Calculated properties

amorphous In-Ga-Zn oxide (In:Ga:Zn = 4:1:1), O atom (bonded to 3 In and 1 Zn; 2.57 Å from the defect) at an O vacancy holding one H (charge -1; as H on metal; the missing O was bonded to 4 In; nearest metals Ga at 1.7 Å, In at 1.7 Å, In at 1.8 Å, In at 3.2 Å and Zn at 3.6 Å)
functional: LAK on r2SCAN geometries
remark: such values missed their lab check; a learned potential made the glass; it may ionize in a larger cell; metals trap two of the electrons, and in HSE06 such forms are almost never as stable as charge +1
nuclear quadrupole coupling constant C_Q of ¹⁷O: 1.29 MHz

F on O's site in amorphous In-Ga-Zn oxide (In:Ga:Zn = 3:1:1), at an O site originally bonded to Ga at 1.86 Å, Zn at 2.06 Å, In at 2.34 Å, In at 2.48 Å, Fermi level at the conduction band minimum, against ½F2 and ½O2
functional: r²SCAN
remark: a learned potential made the glass; not checked against measurements; one site in one model
defect formation energy, q = +1: -1.82 eV

BaSnO3 perovskite, stress-free, space group I4/mcm, pseudocubic axes a ≤ b ≤ c
functional: GGA-PBEsol
remark: the same calculation in r2SCAN+rVV10 missed its lab check; its symmetry isn't settled
soft-mode frequency ω_s in the a direction: 124 cm^-1
soft-mode frequency along the b axis: 124 cm^-1
wavenumber of the soft transverse optical phonon polarised along c: 127 cm^-1

c-CCHCHCHCH adsorbed on HfSi(210) with Si termination (cell axes b < c < a)
functional: rev-vdW-DF2
d_min(C–Si), adsorbate C to surface Si: 1.88 angstrom
d_min(C–Hf), adsorbate C to surface Hf: 2.38 angstrom
longest C-C bond length in the adsorbate: 1.44 angstrom
largest C-H bond length inside the adsorbate: 1.10 angstrom

gas-phase reaction InH2(NHMe) → InH3 + HN=CH2
functional: ωB97M-V//PBE0-D3(BJ)
remark: not checked against measurements
ΔH‡ (298 K), one step: 142.3 kJ mol⁻¹
one-step activation free energy at 298 K and 1 bar: 145 kJ mol⁻¹
one-step activation free energy at 500 K and 1 bar: 147 kJ mol⁻¹
one-step activation free energy at 700 K and 1 bar: 149 kJ mol⁻¹

amorphous multicomponent oxide with In, Ga and Zn cations in a mole ratio of 2:3:1, Ga atom (bonded to 4 O; 3.86 Å from the defect) at an O vacancy holding one H (charge -1; as H on metal; the missing O was bonded to 1 In and 2 Ga; nearest metals Ga at 1.8 Å, Ga at 1.8 Å, In at 2.1 Å, Ga at 3.6 Å and Ga at 3.6 Å)
functional: r²SCAN
remark: such values missed their lab check; a learned potential made the glass; it may ionize in a larger cell; metals trap two of the electrons, and in HSE06 such forms are almost never as stable as charge +1
C_Q (e²qQ/h) of ⁷¹Ga: -26.1 MHz
asymmetry parameter η of the electric field gradient tensor: 0.68

amorphous indium-zinc oxide (1:1 In:Zn), O atom (bonded to 1 In and 3 Zn at 1.93 to 2.17 Å), defect-free, quenched sample 3
functional: r2SCAN with semicore states
remark: such values missed their lab check; a learned potential made the glass; the sign means little, as η is near 1
nuclear quadrupole coupling constant C_Q of ¹⁷O: -2.76 MHz

gas-phase reaction AlH(N(CH3)2)2 → AlH2(N(CH3)2) + CH3NCH2
functional: optB88-vdW//PBE0-D3(BJ)
remark: the same calculation in ωB97M-V missed its lab check
Δ_rH(298 K): 156.8 kJ mol⁻¹

interstitial N at the asymmetric 70° grain boundary (10 -6 -4 1)/(8 -6 -2 -9) in hcp Ru, site ranked 16 of 130 from the most stable by a learned potential, 0.99 solute atoms per nm²
functional: r²SCAN
minimum N-Ru internuclear distance: 2.01 angstrom
net atomic charge of the N solute from Bader analysis: -1.08 e
Voronoi volume of the N solute: 9.4 Å³

gas-phase dissociative electron attachment e⁻ + c-C4H2F6 → C4H2F5⁻ (SMILES F[C]1CC(F)(F)C1(F)F) + F, parent molecule: 1,1,2,2,3,3-hexafluorocyclobutane
functional: ωB97M-V//ωB97X-D3(BJ)
remark: not checked against measurements
thermodynamic threshold energy at 0 K: 3.28 eV

amorphous multicomponent oxide with In, Ga and Zn cations in a mole ratio of 2:1:2, O atom (bonded to 1 Ga and 2 Zn; to 2 Ga and 1 Zn without the defect; 2.90 Å from the defect) at an O vacancy holding one H (charge +1; as H on metal; the missing O was bonded to 1 In and 2 Ga; nearest metals Ga at 2.1 Å, Ga at 2.4 Å, In at 2.7 Å, Zn at 3.2 Å and Zn at 3.2 Å)
functional: LAK on r2SCAN geometries
remark: such values missed their lab check; a learned potential made the glass
nuclear quadrupole coupling constant C_Q of ¹⁷O: 4.20 MHz

N_O in a-InGaZnO4, at an O site originally bonded to Ga at 1.93 Å, Zn at 1.95 Å, Ga at 1.97 Å
functional: HISS
remark: a learned potential made the glass; not checked against measurements, and a related check on crystals missed; one site in one model; includes a lasting rearrangement of the glass
transition level ε(−1/+1) measured down from the CBM: 0.98 eV
transition level ε(−1/+1) measured from the VBM: 2.58 eV

HfI4 adsorbate on a hydroxylated monoclinic HfO2(-111) surface with terminal and bridging OH coverages of 2.3 and 2.3 per nm², respectively, coverage 0.76 per nm², reacted: split into HfI3 (on Hf and O) and I (on Hf), 1 Hf-I bond opened
functional: rev-vdW-DF2//r2SCAN+rVV10
remark: not checked against measurements; other products may be lower
ΔE_ads, reactive, from the gas phase (exothermic < 0): -2.72 eV

pristine β-Si3N4(0001), surface N atom (bonded to 2 Si, and to Ga of the adsorbate; 0.4 Å below the adsorbate-free surface's top heavy atom; one of 3 alike) beside reacted GaMe3 (split into Ga (on N) and 3 × CH3 (on Si)), coverage 0.67 per nm²
functional: PBEsol ΔSCF on r2SCAN+rVV10 geometries
remark: its lab check passed, but had no case like this; the surface is metastable, as it has a lower form; other products may be lower
BE(N 1s) relative to E_vac of the surface prior to adsorption (single-line experimental calibration): 402.80 eV
N 1s chemical shift referenced to the substrate's own N 1s line: -0.01 eV

hcp titanium, indium–vacancy pair (VTi–InTi), in the lowest form on its migration path
functional: GGA-PBEsol
remark: a rival form or path lies close; this method missed its lab check
algebraically smallest eigenvalue of P_ij, the elastic dipole tensor (positive if the crystal expands): -3.3 eV
intermediate eigenvalue of the elastic dipole tensor (positive for lattice expansion): -1.7 eV
elastic dipole tensor, max. principal value (> 0 for expansion): -0.9 eV

WCl5/Si(100)-(2×1)-H (one H bonded to each dimer atom), coverage 0.85 per nm², intact
functional: r2SCAN+rVV10
remark: not checked against measurements
E_ads (negative for stable adsorption): -0.77 eV

amorphous gallium-zinc oxide (1:5 Ga:Zn), O atom (neighbours Zn at 1.87 Å (which has 4 O), Zn at 1.88 Å (3 O), Zn at 1.94 Å (4 O); 2.78 Å from the defect) at interstitial H (charge -1; as H on metal; nearest metals Zn at 1.6 Å, Zn at 1.8 Å, Zn at 1.9 Å, Zn at 3.3 Å and Zn at 3.4 Å)
functional: HSE06 on r2SCAN geometries
remark: such values missed their lab check; a learned potential made the glass; usually not the lowest form at this charge
nuclear quadrupole coupling constant C_Q of ¹⁷O: 3.93 MHz
asymmetry parameter η of the electric field gradient tensor: 0.59

gas-phase fragmentation [RhHCl]⁺ (rearranged structure) → [RhCl]⁺ + H
functional: ωB97M-V//ωB97X-D3(BJ)
remark: not checked against measurements
dissociation energy D_0: 3.62 eV

hydrogenated amorphous silicon carbonitride (SiCN:H) with 39% H (modelled as Si36N22C28H54), one HF molecule, at one cell's bottleneck, centred 2.02 Å from the nearest atom of the undisturbed glass, closest contact H to H 1.86 Å
functional: transition-state theory on r2SCAN+rVV10
remark: not checked against measurements; the glass is a bond-switching model; may hold only below about 10^-1 Pa; for the intact gas, which may also react with the glass; a lower path may be missing; uncertain by an order of magnitude or more; a real film may be far more permeable
log10 permeability coefficient (mol m⁻¹ s⁻¹ Pa⁻¹) for that cell at 25 °C, dilute gas: -11.4

the gas-phase dissociative electron attachment e⁻ + BMe2Br → BMeBr⁻ + CH3
functional: B2GP-PLYP-D3(BJ)//ωB97X-D3(BJ)
remark: not checked against measurements
thermodynamic threshold energy at 0 K: 3.69 eV

nitrogen substituting for oxygen in amorphous indium gallium zinc oxide (In:Ga:Zn = 3:2:1)
functional: HISS
remark: a learned potential made the glass; not checked against measurements, and a related check on crystals missed
std. dev. of ΔE_r among sites (O vacancy filling, reactant ½N2, charge state 0 to -1, Fermi level at the CB minimum): 0.51 eV
std. dev. of ΔE_r among sites (O vacancy filling, reactant ½N2, charge state +2 to -1, Fermi level at the CB minimum): 0.67 eV

hexagonal Be2Zr (No. 191), r2SCAN structure
functional: r2SCAN + Boltzmann transport with a constant relaxation time
remark: this method missed its lab check on Hall coefficients for a constant mean free path; the lattice has imaginary phonons at 295 K in one or more functionals
ordinary Hall coefficient for B ∥ a and ω_cτ ≪ 1 at 295 K (R_H < 0 for electrons): 0.602 ×10⁻¹⁰ m³/C
initial slope dρ_H/dB of the ordinary Hall resistivity at 295 K for B ∥ c (negative if electron-like): 4.05 ×10⁻¹⁰ m³/C
directionally averaged low-field Hall coefficient R_0 at T = 295 K: 1.75 ×10⁻¹⁰ m³/C

bare Mo(110), Si atom (bonded to N and 3 C) of intact adsorbed SiMe3(NEt2), coverage 0.89 per nm²
functional: r2SCAN ΔSCF on r2SCAN+rVV10 geometries
remark: not checked against measurements
initial-state part of the Si 2p3/2 shift (relative to Si bonded to N and 3 C in gaseous SiMe3(NEt2), after adding the adsorbate-free surface's work function): 2.01 eV

bare W(110) surface, reaction [O]* + MoCl5 → Cl* + [O]MoCl4 at a full inhibitor layer of butanoic acid (bound by nPrCOOH → C4H7O* + O* + ½ H2; 4.0 per nm²), 1.48 nm² cell, gas at 10 Pa
functional: transition-state theory on optB88-vdW//r2SCAN+rVV10
remark: not checked against measurements; an unconfirmed saddle; with estimated vibrations
Arrhenius activation energy referenced to the adsorbed state at 400 °C: 0.14 eV
log10(k/s⁻¹) from the adsorbed state at 400 °C: 12.1
log10 of the probability of reaction per gas-surface collision at 400 °C: -5.4